Calculated properties

compound  symmetry  theory  K_0 [GPa]
rhombohedral Pt3Au2  R-3m  DFT-PBEsol  239